Simulation summary

r²SCAN+D3(BJ)-ATM gives a Ru dopant on an Ir site (Ru_Ir) in tetragonal TaIr2Cu (space group No. 139) (1/16 substitution) a density of electronic states g(E) within roughly 0.4 eV on either side of the Fermi level of 0.565 states/eV per atom.
r2SCAN gives tetragonal Mn5Fe3Co4Sn2Si2 (space group No. 121) a density of electronic states g(E) within roughly 0.4 eV on either side of the Fermi level of 0.798 states/eV per atom, a near-EF spin polarization of -43.09 % and a largest on-site spin moment of 3.319 μ_B.
r2SCAN gives monoclinic Zr6Cu2PN (space group No. 12) a density of electronic states g(E) within roughly 0.4 eV on either side of the Fermi level of 0.670 states/eV per atom and a mixing energy relative to Zr3CuN and Zr3CuP in the Cmcm structure of 12.72 meV atom⁻¹.
BEEF-vdW gives tetragonal Ni4In2Sn5Bi (space group No. 111) a density of electronic states g(E) within roughly 0.4 eV on either side of the Fermi level of 0.423 states/eV per atom.
PBEsol predicts that a Hg dopant on an Al site (Hg_Al) (11-fold site) in delta-Al3Ni2 (1/18 substitution) has a density of electronic states g(E) within roughly 0.4 eV on either side of the Fermi level of 0.312 states/eV per atom.
HSE06 predicts that a Ge dopant on an Au site (Ge_Au) in AuCu I (1/16 substitution) (remark: doubtful: it relaxed to a cell whose proportions differ from the given one's by over 8%) has a density of electronic states g(E) within roughly 0.4 eV on either side of the Fermi level of 0.232 states/eV per atom.
r²SCAN+SOC predicts that a W dopant on a Ti site (W_Ti) (site 1 of 2) in γ-trititanium pentaoxide (4.17% W-doped) (remark: doubtful: a missing or small moment may come from starting with too little spin, or none) has a density of electronic states g(E) within roughly 0.4 eV on either side of the Fermi level of 0.620 states/eV per atom.
PBEsol gives an As dopant on a C site (As_C) in monoclinic Sn2Si5C (space group No. 6) (1/4 substitution) a density of electronic states g(E) within roughly 0.4 eV on either side of the Fermi level of 0.241 states/eV per atom.
r2SCAN gives a Lu dopant on a Sc site (Lu_Sc) in trigonal Sc3RuGa3Ge2 (space group No. 157) (1/9 substitution) a density of electronic states g(E) within roughly 0.4 eV on either side of the Fermi level of 0.261 states/eV per atom.
PBEsol gives Sr2Pd4GeAs3 (space group P-4m2) (remark: doubtful: it relaxed to a cell whose proportions differ from the given one's by over 8%) a density of electronic states g(E) within roughly 0.4 eV on either side of the Fermi level of 0.517 states/eV per atom.
PBEsol predicts that a Pb dopant on a Ru site (Pb_Ru) in B2 ruthenium monosilicide (1/16 substitution) has a density of electronic states g(E) within roughly 0.4 eV on either side of the Fermi level of 0.331 states/eV per atom.
rVV10 gives rhombohedral Ta2W3S9Se (space group No. 160) a density of electronic states g(E) within roughly 0.4 eV on either side of the Fermi level of 0.288 states/eV per atom.
r2SCAN predicts that a Pb dopant on a Mg site (Pb_Mg) in tetragonal ordered Mg0.25Zn0.75Pd (space group No. 123) (12.5% Pb-doped) has a density of electronic states g(E) within roughly 0.4 eV on either side of the Fermi level of 0.242 states/eV per atom.
MS-B86bl predicts that Nb2PdPtGe2 (space group Pmc21) has a density of electronic states g(E) within roughly 0.4 eV on either side of the Fermi level of 0.555 states/eV per atom.
r²SCAN+D3(BJ) gives a Sn dopant on a Ta site (Sn_Ta) (site 2 of 2) in 4Hb-tantalum disulphide (space group No. 194) (1/12 substitution) a density of electronic states g(E) within roughly 0.4 eV on either side of the Fermi level of 0.495 states/eV per atom.
optB88-vdW predicts that a Se dopant on a Te site (Se_Te) in tetragonal VSiTe (space group No. 129) (1/8 substitution) has a density of electronic states g(E) within roughly 0.4 eV on either side of the Fermi level of 0.595 states/eV per atom.